{"compound": "K3Dy2HoSe6", "space_group": "C2/m", "method": "r2SCAN+rVV10 shifted to the HSE06 gap", "refractive index n for 589 nm light polarised normal to (001)": 2.30, "index of refraction for a-polarized light (589 nm)": 2.47, "refractive index along the b axis at 589 nm": 2.47}